DFT results

Within r²SCAN+rVV10, MnSc$_4$S$_5$ (space group I4/m, tetragonal) is found to have a formation enthalpy of -1.93 eV per atom.